Simulation summary

Calculations on CaMg₆MnO₈ [P4/mmm, #123] with r2SCAN+U yield a per-atom electron population of the occupied Mn(3d) states of 5.2, an occupied Mn 3d band center relative to the valence band maximum of -2.78 eV, a per-atom electron population of the occupied O(2p) states of 5.5 and an occupied O 2p band center relative to the valence band maximum of -4.30 eV.
With r²SCAN, we obtain for Ca₂Pt₅Si₃ [Ibam, #72] a per-atom electron population of the occupied Pt(5d) states of 9.1, a centre of gravity of the occupied Pt 5d states with respect to the Fermi energy of -4.12 eV, a per-atom electron population of the occupied Si(3p) states of 3.0 and a centre of gravity of the occupied Si 3p states with respect to the Fermi energy of -4.41 eV.
With r²SCAN, we obtain for AlIn₂PdRh₂Zr₃ [Amm2, #38] a per-atom electron population of the occupied In(5s) states of 1.1, a centre of gravity of the occupied In 5s states with respect to the Fermi energy of -6.14 eV, a per-atom electron population of the occupied In(5p) states of 2.3, a centre of gravity of the occupied In 5p states with respect to the Fermi energy of -2.65 eV, a per-atom electron population of the occupied Al(3p) states of 2.3 and a centre of gravity of the occupied Al 3p states with respect to the Fermi energy of -2.85 eV.
Calculations on Co(OH)2 [C2/m] with r2SCAN+U+rVV10 yield a per-atom electron population of the occupied Co(3d) states of 7.2, an occupied Co 3d band center relative to the valence band maximum of -2.42 eV, a per-atom electron population of the occupied O(2p) states of 5.2, an occupied O 2p band center relative to the valence band maximum of -4.15 eV, a per-atom electron population of the occupied H(1s) states of 0.3 and an occupied H 1s band center relative to the valence band maximum of -6.92 eV.
Calculations on Cl₆CrIn₂Li [Fm3̄m, #225] with r2SCAN+U yield a per-atom electron population of the occupied In(5s) states of 2.0, an occupied In 5s band center relative to the valence band maximum of -1.62 eV, a per-atom electron population of the occupied In(5p) states of 0.7, a per-atom electron population of the occupied Cr(3d) states of 4.4, an occupied Cr 3d band center relative to the valence band maximum of -2.89 eV and a per-atom electron population of the occupied Cl(3p) states of 5.5.
With r2SCAN+rVV10, we obtain for Bi₃InSe₆ [P2₁/m, #11] a per-atom electron population of the occupied Se(4p) states of 4.5 and an occupied Se 4p band center relative to the valence band maximum of -2.35 eV.
Calculations on C₁₁H₈Cl₂N₂OS [P1̄, #2] with r2SCAN+rVV10 yield a per-atom electron population of the occupied N(2p) states of 3.6, an occupied N 2p band center relative to the valence band maximum of -5.04 eV, a per-atom electron population of the occupied S(3p) states of 3.7, an occupied S 3p band center relative to the valence band maximum of -3.40 eV, a per-atom electron population of the occupied Cl(3p) states of 5.1 and an occupied Cl 3p band center relative to the valence band maximum of -3.23 eV.
Calculations on CaFe₄Sn₆ [Fmm2, #42] with r²SCAN yield a per-atom electron population of the occupied Fe(3d) states of 6.9, a centre of gravity of the occupied Fe 3d states with respect to the Fermi energy of -2.64 eV, a per-atom electron population of the occupied Sn(5s) states of 1.6, a centre of gravity of the occupied Sn 5s states with respect to the Fermi energy of -7.58 eV, a per-atom electron population of the occupied Sn(5p) states of 2.8 and a centre of gravity of the occupied Sn 5p states with respect to the Fermi energy of -3.38 eV.
With r²SCAN, we obtain for Ga₂Pt₈Si [C2/m, #12] a per-atom electron population of the occupied Si(3p) states of 2.7 and a centre of gravity of the occupied Si 3p states with respect to the Fermi energy of -5.48 eV.
With r²SCAN, we obtain for CaIrO3-type F₃NaZn a per-atom electron population of the occupied Zn(3d) states of 10, an occupied Zn 3d band center relative to the valence band maximum of -2.95 eV, a per-atom electron population of the occupied F(2p) states of 5.8 and an occupied F 2p band center relative to the valence band maximum of -2.49 eV.
Calculations on IrTe₂Ti₆ [P6̄2m, #189] with r²SCAN yield a per-atom electron population of the occupied Te(5p) states of 4.4 and a centre of gravity of the occupied Te 5p states with respect to the Fermi energy of -5.30 eV.
Calculations on NbMnGe [Pnma] with r²SCAN yield a per-atom electron population of the occupied Nb(4d) states of 4.4, a centre of gravity of the occupied Nb 4d states with respect to the Fermi energy of -2.56 eV, a per-atom electron population of the occupied Mn(3d) states of 5.8, a centre of gravity of the occupied Mn 3d states with respect to the Fermi energy of -2.42 eV, a per-atom electron population of the occupied Ge(4s) states of 1.3 and a centre of gravity of the occupied Ge 4s states with respect to the Fermi energy of -9.90 eV.
With r²SCAN, we obtain for SrZnAl [Cmce] a per-atom electron population of the occupied Zn(3d) states of 10, a centre of gravity of the occupied Zn 3d states with respect to the Fermi energy of -7.23 eV, a per-atom electron population of the occupied Al(3p) states of 3.1 and a centre of gravity of the occupied Al 3p states with respect to the Fermi energy of -1.65 eV.
Calculations on AlGa₁₄Sn [P4/mmm, #123] with r²SCAN yield a per-atom electron population of the occupied Sn(5s) states of 1.4, a centre of gravity of the occupied Sn 5s states with respect to the Fermi energy of -6.58 eV, a per-atom electron population of the occupied Sn(5p) states of 2.2 and a centre of gravity of the occupied Sn 5p states with respect to the Fermi energy of -4.20 eV.
With r²SCAN, we obtain for NbMo [Imma] a per-atom electron population of the occupied Nb(4d) states of 4.2, a centre of gravity of the occupied Nb 4d states with respect to the Fermi energy of -2.14 eV, a per-atom electron population of the occupied Mo(4d) states of 5.2 and a centre of gravity of the occupied Mo 4d states with respect to the Fermi energy of -2.17 eV.
Calculations on Sr6Au2N [P21/c] with r²SCAN yield a per-atom electron population of the occupied Au(5d) states of 9.9, a centre of gravity of the occupied Au 5d states with respect to the Fermi energy of -4.66 eV, a per-atom electron population of the occupied N(2p) states of 4.9 and a centre of gravity of the occupied N 2p states with respect to the Fermi energy of -2.22 eV.